Computed values

At the HSE06 level, cubic MgSc2O4 in Fd-3m, cubic shows a ΔH_f of -3.43 eV atom⁻¹.
According to r²SCANh, Ag3AuIn2(SO4)6 in P-1 has a ΔH_f of -1.27 eV atom⁻¹.
According to r2SCAN, trigonal ThMg2P2 in P-3m1, trigonal has a ΔH_f of -0.99 eV atom⁻¹.
At the r2SCAN level, rhombohedral Y2RhSe in R-3m, rhombohedral shows a ΔH_f of -1.38 eV atom⁻¹.
According to r2SCAN, cubic Mg2Ni3Si in P4132, cubic has a ΔH_f of -0.42 eV atom⁻¹.
According to r2SCAN, low-temperature LiGaSi2O6 clinopyroxene has a ΔH_f of -2.71 eV atom⁻¹.
At the r2SCAN level, orthorhombic BaFe3CuAs3 in Pccm, orthorhombic shows a ΔH_f of -0.40 eV atom⁻¹.
At the r2SCAN level, tetragonal LuIr4B4 in P42/nmc, tetragonal shows a ΔH_f of -0.53 eV atom⁻¹.
According to r2SCAN, tetragonal La15Pt44B16 in I4/mmm, tetragonal has a ΔH_f of -0.95 eV atom⁻¹.
According to HSE06+D3, tetragonal LaAlAs2 in I-42d, tetragonal has a ΔH_f of -0.99 eV atom⁻¹.
According to r²SCAN+U, rhombohedral CuFe3O6 in R3, rhombohedral has a ΔH_f of -1.43 eV atom⁻¹.
At the r²SCAN+rVV10 level, tetragonal K2Ag8MnAl5F28 in P4/m, tetragonal shows a ΔH_f of -2.77 eV atom⁻¹.